At the r2SCAN level, 1H-CaAlSi shows a total magnetic moment per atom of 0.0 μ_B/atom. At the r2SCAN+rVV10 level, CoTaTe4 (Pmn21) shows a total magnetic moment per atom of 0.0 μ_B/atom.